Cr3Si-type V3Pt by PET-OMat-S (machine-learned potential) => bulk modulus 207 GPa
TiTaFeCo in F-43m by DFT (LDA) => bulk modulus 227 GPa